crystal & symmetry & case & theory & remark & result \\
\hline
InGaS2 & - & two-dimensional crystal & PBE+SOC & - & mean electron effective mass 0.22 m_e \\
trigonal In4Al2P3Sb3 & P3m1 & uniaxially strained by +0.75% along [0001] & PBE & - & volume 29.6 Å³/atom \\
cubic Sb2Pb2O7 & Fd-3m & uniaxially strained by -1% along [110] & PBE & - & energy relative to the unstrained cell -1.054 meV/atom; uniaxial stress, positive in tension -2.477 GPa \\
platinum diselenide & - & two-dimensional crystal & HSE06 & - & calculated smallest direct gap 2.253 eV \\
rhombohedral Mg2GeSiO6 & R3 & - & rigid-ion Morse (force field) & - & elastic constant C44 63.83 GPa \\
KLaZr2O6 & Pmm2 & - & PBE & doubtful & hole mass (harmonic mean over directions) 2.105 m_e \\
orthorhombic Ti2Nb3C2N3 & Amm2 & - & PBE & - & density 6.744 g/cm³; mean distance to the nearest neighbour 2.214 Å; lattice constant a 2.811 Å; lattice constant b 2.983 Å; lattice constant c 25.87 Å; mean distance from the Ti site to its 6 nearest neighbours 2.215 Å \\
tetragonal YPb2NbO6 & P4/mmm & with the lattice vectors of ScPb2NbO6 & r²SCAN & - & mean distance to the nearest neighbour 2.135 Å; mean distance from the Y site to its 6 nearest neighbours 2.083 Å \\